Simulation summary

* SnKSb (P63mc): hybrid DFT (HSE06) formation energy per atom -0.4 eV/atom
* calcite-type barium carbonate: hybrid DFT (HSE06) calculated direct band gap 6.08 eV
* CuSi2P2 (I41/amd): the learned potential PET-MAD, at its own relaxed structure and not DFT's mean atomic volume of the MLFF-optimized structure 18.15 A^3/atom, MLFF-predicted E_form after MLFF relaxation -0.147 eV/atom, MLIP energy above competing phases (MLIP-relaxed structures) 77 meV per atom
* Al2CaP2 (P63/mmc): DFT (r2SCAN) calculated band-gap energy 0.5 eV
* Zr2NaN3 (P-3m1): DFT (r2SCAN) formation energy per atom -1.6 eV/atom
* MgLa5 (Cmmm): DFT (PBEsol) volume 32 A^3/atom
* MgScSbTe (P3m1): r²SCAN+rVV10 magnetic moment per atom 0.0 Bohr magnetons per atom
* Zn2NBr (I-42d): DFT (r2SCAN) ion-clamped dielectric constant (r²SCAN) 5.08